- single Cu adatom on Bi-substituted Al(111) (Bi in 1/4 of the top layer): r²SCAN+rVV10 (remark: this method missed its lab check on metal adatoms; the adatom is metastable, as it's lower once it enters or rearranges the surface; the adatom is partly embedded, or the surface buckles under it; the added element's arrangement is assumed) atomic adsorption energy with respect to the isolated atom (negative means binding) -3.417 eV
- gas-phase proton-transfer ligand exchange between WO2Cl2 and CH3C(O)OH forming WO2(CH3C(O)O)Cl + HCl: PW6B95-D3(BJ)//ωB97X-D3(BJ) (remark: the same calculation in ωB97M-V missed its lab check on transition metals' reaction enthalpies) 298 K reaction enthalpy 1.5 kJ/mol
- a-InGaZnO4 model prepared by cooling at 3 K/ps, O atom (bonded to 1 In and 2 Ga; 2.81 Å from the defect) at an O vacancy holding two H (charge +2; as one H on metal and a hydroxyl; the missing O was bonded to 2 In and 2 Zn; nearest metals In at 2.1 Å, In at 2.1 Å, Zn at 2.2 Å, Zn at 2.5 Å and Ga at 3.4 Å): r2SCAN (remark: such values missed their lab check; a learned potential made the glass) ¹⁷O C_Q 5.60 MHz, η (EFG) 0.17
- ferroelectric orthorhombic hafnium oxide, C-on-O substitution, on O bonded to 3 Hf at 2.10 Å on average, magnetization 0 μB per cell at charge 0 and 1 μB per cell at charge -1, not the lowest-energy form at charge -1: r2SCAN (remark: a lower electronic state was found; one vibration describes it poorly; from an extrapolated curve; such barriers missed their lab check, and real ones can be far lower) classical barrier to electron trapping by the defect in charge state 0, from configuration-coordinate curves 0.03 eV
- bare (001) surface of C54-TiSi2, surface Si atom (bonded to 2 Si and 4 Ti, and to Si of the adsorbate; 0.1 Å above the adsorbate-free surface's top heavy atom; one of 2 alike) beside reacted SiH3Cl (split into SiH3 (on Si and Ti) and Cl (on Ti)), θ = 0.64 nm⁻²: r²SCAN+rVV10 (remark: the thin slab distorts; the surface is metastable, as it has a lower form; other products may be lower) shortest Si-Si bond distance 2.53 Å, longest Si-Si bond distance 2.55 Å, min. Si-Ti bond distance 2.55 Å, maximum Si–Ti bond length 2.96 Å, surface–adsorbate Si–Si bond distance 2.33 Å
- Cu diffusion along the coincidence interface between Rh (111) and the (0001) face of β-Si3N4, periodic interface cell with 25:3 surface cells, 30° between the lattices, Si3N4 strain 2% × 2%: PBEsol (remark: the same calculation in r2SCAN missed its lab check; an idealized interface) solute segregation energy from the preferred site in bulk rhodium (negative for binding) -0.58 eV
- gaseous Ni(OH)(dmap), name: (1-dimethylamino-2-propoxo)(hydroxo)nickel: G0W0@ωB97X-D3(BJ)//ωB97X-D3(BJ) (remark: not checked against measurements) binding energy of occupied level 25 counted down from the HOMO, degenerate levels counted once 13.7 eV, binding energy of occupied level 26 counted down from the HOMO, degenerate levels counted once 13.7 eV, binding energy of occupied level 27 counted down from the HOMO, degenerate levels counted once 14.0 eV, binding energy of occupied level 28 counted down from the HOMO, degenerate levels counted once 14.4 eV, binding energy of occupied level 29 counted down from the HOMO, degenerate levels counted once 14.6 eV, binding energy of occupied level 30 counted down from the HOMO, degenerate levels counted once 14.7 eV
- a-InGaZnO (In:Ga:Zn = 3:2:1), O atom (bonded to 2 In and 1 Ga at 1.82 to 2.17 Å), quenched structure 4, no defects: HSE06 on r²SCAN geometries (remark: such values missed their lab check; a learned potential made the glass) ¹⁷O C_Q 3.52 MHz
- reactant complex of the gas-phase ligand exchange PtH(MeCp)(CH3)2 + BH3 → PtH2(MeCp)(CH3) + BH2CH3, S = 0: PBE0-D3(BJ)//ωB97X-D3(BJ) (remark: not checked against measurements) H − H(separated reactants) at 298 K -56.7 kJ/mol
- 4H-silicon carbide, Ti-N pair (Ti_Si–N_i), 4H polytype, charge 0, spin 1/2, on the quasi-cubic site of Si, about Cs symmetry, nucleus: Si with 1 N at 1.67 Å and 3 C at 1.85 to 1.86 Å, 1.67 Å from the atom with the most spin: DD-PBE0 on HSE06 geometries (remark: the isotropic part lacks core polarization) ²⁹Si Fermi contact term 18.8 MHz, anisotropic ²⁹Si hyperfine constant b (A∥ = a + 2b) 0.28 MHz
- a-InGaZnO (In:Ga:Zn = 1:3:6), Zn atom (neighbours O at 1.89, 2.00 and 2.02 Å; H at 1.65 Å; nearest metal Zn at 2.90 Å; 1.65 Å from the defect) at an O vacancy holding one H (charge +1; as H on metal; the missing O was bonded to 1 In, 1 Ga and 2 Zn; nearest metals Zn at 1.9 Å, Zn at 2.0 Å, Ga at 2.4 Å, In at 2.4 Å and Zn at 2.9 Å): r2SCAN (remark: not checked against measurements; a learned potential made the glass; without the cell's charged background, about 0.2 eV higher per unit of positive charge; with the core hole its sign may differ) initial-state Zn 1s binding energy relative to the average for zinc in the defect-free film 0.84 eV, initial-state contribution to the Zn 1s binding energy shift, referenced to the same atom with no defect present 0.89 eV
- tungsten substituting for aluminum at the coincidence interface of NiAl(110) with body-centered cubic tantalum (110), areal solute density 1/0.70 nm⁻², commensurate 2:3 surface cells, θ = 0°, ε(Ta) = 0.1%, 0.1%: PBEsol (remark: not checked against measurements; an idealized interface, with no sites tried inside the Ta) solute segregation energy to the energetically preferred site from a substitutional site in bulk NiAl (negative if bound) -0.55 eV
- SnO2 glass, reaction Sn-O + NH3 → Sn-NH2 + H-O of one molecule with one Sn-O bond, one bond chosen for a low-lying TS, d(Sn–O) = 2.05 Å, ∠Sn–O–Sn = 106° and 126° from this bond, 5 O on the attacked Sn, 3 Sn on the leaving O: transition-state theory on r²SCAN+rVV10 (remark: not checked against measurements; a learned potential made the glass; other bonds change too; includes the molecule's move from another atom, where it may react more easily; the attacked bond doesn't fully break; no tunnelling or back reaction) common logarithm of the preexponential factor A in s⁻¹ (T = 25 °C, zero-point contribution included) 15.1, common logarithm of the preexponential factor A in s⁻¹ (T = 400 °C, zero-point contribution included) 14.0, common logarithm of the preexponential factor A in s⁻¹ (T = 900 °C, zero-point contribution included) 13.8
- F impurity in the Σ7 (0001) twist GB of hcp Ru, one segregated atom for every 1.33 nm² of boundary: PBEsol (remark: only its sign in r2SCAN was checked against measurements) Δ(2γ_int) per solute atom in the Rice-Wang model, solute in the as-cleaved position (negative = embrittling) -2.28 eV
- 6-fold site of α-AlF3(01-12), reaction Al(OH)* + 2 F* → Al vacancy + AlF2(OH)(g) at a top Al atom (originally bonded to 6 F), cell area 1.92 nm²: rev-vdW-DF2//r²SCAN+rVV10 (remark: not checked against measurements) energy cost of releasing the etch product from the surface into the gas phase 5.21 eV
- diamond-cubic germanium in Fd-3m, substitutional Li: r2SCAN (remark: the spin is unsure) unpaired electron count at charge -2 1, unpaired electron count at charge -3 0.0, Li local moment for q = -2 (PAW sphere) 0.04 μ_B
- the reaction SiH3CH3* → SiH2CH3* + H* on Co/Si-terminated CoSi(100) precovered with 3.4 CO per nm², 1.17 nm² cell: rev-vdW-DF2 transition-state Si–H bond length for the bond being broken 2.53 Å, imaginary frequency of the transition state (magnitude, rigid slab) 332 cm-1, net adsorbate charge at the transition state from Bader analysis -0.16 e, ZPVE correction to the forward barrier height -0.07 eV
- vanadium nitride in P-6m2, Mn diffusing by the vacancy mechanism, substitutional on the N site, paired with V_N: r2SCAN (remark: not checked against measurements) vacancy–solute binding energy, positive for attraction 0.46 eV
- an extra Ni atom in amorphous GeS2, charge +1, mean over cells' lowest sites: r2SCAN (remark: a learned potential made the glass; the guest binds to a flaw of the glass in some cells; charge or spin leaves the guest in some cells) Bader effective charge of Ni, positive for electron loss 0.71 e, N↑ − N↓ 1 μ_B
- pristine bixbyite In2O3(111) surface, reaction InCl3(py)2* + 3 H* (on O) → In vacancy holding 3 H + InCl3(py)2(g) (py = pyridine) at a top In atom (originally bonded to 5 O), cell area 1.78 nm²: RPBE//r²SCAN+rVV10 (remark: not checked against measurements; a state may be metastable) energy cost of releasing the etch product from the surface into the gas phase 0.39 eV
- gas-phase dissociative ionization e⁻ + Mg(SiMe3)2 → Mg(SiMe3) + SiMe3⁺ + 2 e⁻: r²SCAN-D4//ωB97X-D3(BJ) (remark: not checked against measurements) thermochemical onset at 0 K 8.35 eV
- Si32C16O48H32 supercell representing OSG (SiCOH) with one CH2 bridge per three oxygen bridges, reaction Si-O + H2S → Si-SH + H-O of one molecule with one Si-O bond, site selected as typical, Si–O distance 1.63 Å, first shell of 4 O for the attacked Si and 2 Si for the leaving O, Si–O–Si = 144°: PBE0-D3(BJ) on r²SCAN+rVV10 geometries (remark: not checked against measurements; the glass is a bond-switching model) energy of the pre-reaction complex relative to the gas-phase molecule and the bare glass -0.52 eV
- OH⁻-mediated Ge–O bond scission in the GeO2 model cluster Ge(OH)3-OGe(OH)3 in water, no further explicit waters, etchant at 1 mol/L, associative path: PBE0-D3(BJ)/SMD//B3LYP-D4 (remark: this method missed its lab check; with so few waters the barrier may be far off) free energy of activation ΔG_act (25 °C, max. rise from reactants or any prior minimum) 29.7 kJ/mol, log10 of the pseudo-first-order Eyring rate constant per bond in s⁻¹ at 25 °C and 1 mol/L etchant 7.6
- an O vacancy with added NH near the interface of amorphous La2O3 on amorphous SiO2, 1.8 Å into the amorphous La2O3 from interface 1: HISS (remark: one site in one model; the passivant doesn't stay bonded at the defect; its depth differs with its charge; not checked against measurements) NH binding energy Eb (vs. free radical, EF at the a-La2O3 CBM, positive = bound) 8.04 eV
- a-Si:H (10% H, H12Si108 cell), reaction Si-H + HCl → Si-Cl + H2 of one molecule with one Si-H bond, one 1.49 Å Si–H bond picked for a low transition state, attacked Si bonded to H at 1.49 Å and Si at 2.34, 2.36 and 2.37 Å, leaving H bonded to 1 Si: r²SCAN+rVV10 (remark: a learned potential made the glass; some cells of the glass have a lower form) zero-point energy correction to the pre-reaction complex energy (relative to the free gas and the empty glass) 0.03 eV, ZPE of products minus ZPE of reactants (free gas and empty glass as reactants, by-product removed to the gas phase) -0.08 eV
- zincblende indium phosphide in F-43m, Ni-on-In substitution, spin magnetic moments of 3 and 2 μB in charge states 0 and -1, respectively: DD-r²SCAN (remark: such values missed their lab check) 0 K emission peak width (FWHM) for capture of a CBM electron by the 0 charge state 0.14 eV, emission FWHM at 0 K for hole capture in charge state -1 0.13 eV
- diffusion of sulfur in bulk rhodium: r2SCAN (remark: this method missed its lab check) diffusion activation energy Q, including any defect formation 2.17 eV
- aqueous cleavage of the Si-N bond of SiCl(OH)2-NHSiH3 (a cluster model of nitride with leftover Cl) by HO2⁻ (keeping its O-O bond), 3 additional explicit H₂O, etchant at 1 mol L⁻¹, associative reaction path: PBE0-D3(BJ)/SMD//B3LYP-D4 (remark: this method missed its lab check; the change with temperature is unreliable; ωB97M-V's Si-N barriers are far below those from measured etch rates) log10 of the pseudo-first-order Eyring rate constant per bond in s⁻¹ at 80 °C and 1 mol/L etchant 4.5
- Ti-substituted Pbca HfO2 (antipolar orthorhombic), Ti/(all cations) = 12.5%, in-plane lattice fixed to the polar phase's (001) plane at -2% biaxial strain, most stable orientation of this phase, one Hf28Ti4O64 special quasirandom structure: r²SCAN+rVV10 (remark: not checked against measurements) short lattice constant of the pseudocubic cell 4.878 Å, length of the middle pseudocubic axis 5.108 Å, longest pseudocubic lattice parameter 5.190 Å
- Al2SbAs in P-4m2, interstitial Fe, an ordered alloy: r²SCAN+rVV10 with HSE06 band edges (remark: a lower state may be missing) max. stable charge state q 1 e, lowest stable defect charge state 0.00 e
- amorphous In-Ga-Zn oxide (In:Ga:Zn = 3:1:2), O atom (neighbours Zn at 1.94 Å (which has 4 O), In at 2.16 Å (6 O), In at 2.33 Å (6 O), In at 2.34 Å (5 O)), defect-free, quenched sample 7, 1 eV broadening, energy scale calibrated to ZnO's measured peak: LAK with a full core hole on r²SCAN geometries (remark: not checked against measurements; a learned potential made the glass) O K-edge absorption cross section at the 1st of 2 peaks 0.93 Mb, σ_peak (O K-edge, 2nd of 2 peaks) 0.85 Mb
- the reaction MoI4(g) + 4 SiH3N(CH3)2(g) → MoSi2(s) + 4 CH3NCH2(g) + 2 SiI2(g) + 8 H2(g): rev-vdW-DF2 (remark: this method missed its lab check, putting depositions too far uphill) ΔE_elec of reaction 4.90 eV, reaction free energy at 200 °C with each gas at 1 bar -1.46 eV, reaction free energy at 300 °C with each gas at 1 bar -2.57 eV, reaction free energy at 400 °C with each gas at 1 bar -3.70 eV